Compound, Symmetry, System, Theory, Remark, Surface energy γ [J/m2]
In2AlN3, P-3m1, "(10-10) surface, 8.2 Å film", r2SCAN+D3(BJ), -, 2.55
AgTlO2, R-3m, "(10-10) surface, 9.9 Å film", SevenNet-0 (machine-learned potential), -, 0.71
NbRhPtCu intermetallic, I-4m2, "(100) face, slab thickness = 7.8 Å", r2SCAN+D3(BJ)+SOC, doubtful: it includes the strain energy of another functional's geometry, 3.18
(110)-oriented Rb₂PdF₃Br surface, Amm2, slab thickness = 7.2 Å, vdW-DF-C09, doubtful: it includes the strain energy of another functional's geometry, 0.39